First-principles data

When Br6 Cs1 Hg1 Y1 (No. 149) is calculated with HSE06, the computed minimum vertical band gap is 3.380 eV. We ran PET-OMat-S (machine-learned potential) on Ge1 Si2 (No. 164) (at 1.5 GPa) and found that its volume per atom is 21.0 A^3/atom. When Ba1 Ge2 Mg2 (No. 139) is calculated with rev-vdW-DF2 (remark: doubtful: it includes the strain energy of another functional's geometry), the E<sub>f</sub> is -0.49 eV per atom. We ran r2SCAN on ordered Ag<sub>2</sub>Si<sub>0.5</sub>Ge<sub>0.5</sub>Te<sub>3</sub> (No. 8) and found that its volume per atom is 31.0 A^3/atom.